Pd5CuAl6 (P2/m), neutral H interstitial, 24-atom cell, from the pure elements by r2SCAN (remark: doubtful: it includes the strain energy of another functional's geometry) => defect formation energy 1.03 eV
triclinic In7PAs4Sb2 (P1), neutral V_Sb (site 2 of 2), vs. pure elements, 28 atoms/cell by LDA (remark: doubtful: it includes the strain energy of another functional's geometry) => defect formation energy 2.55 eV
tetragonal Ba2ZrFeO6 (I4/mmm), neutral N_i, vs. pure elements, 30 atoms/cell by PBEsol (remark: doubtful: the cell isn't fully relaxed) => defect formation energy 5.80 eV
cubic Rh7Al (Fm-3m), neutral V_Rh (next to 12 Rh), aluminum-rich, 32 atoms/cell by HSE06 (remark: doubtful: it includes the strain energy of another functional's geometry) => defect formation energy 2.23 eV